First-principles data

BaLaO₈RuSr₂Zn in Amm2 | r²SCAN | hole conductivity effective mass (directional harmonic mean) 3.457 m_0 | largest local magnetic moment (spin contribution) 2.005 Bohr magnetons